bare Mo(110), surface Mo atom (bonded to 10 Mo, and to Cl of the adsorbate; level with the adsorbate-free surface's top heavy atom; one of 4 alike) beside reacted TiCl4 (split into Cl2Ti (on Mo) and 2 × Cl (on Mo)), coverage 0.89 per nm² | r2SCAN ΔSCF on r2SCAN+rVV10 geometries (remark: its lab check passed, but had no case like this; other products may be lower) | core-level Mo 3d5/2 binding energy (from the Fermi level, calibrated to one measured line): 227.73 eV | core-level Mo 3d5/2 binding-energy shift (relative to the substrate's own line): -0.17 eV | initial-state part of the Mo 3d5/2 shift (relative to the substrate's own line): -0.06 eV | final-state (screening) part of the Mo 3d5/2 shift (relative to the substrate's own line): -0.11 eV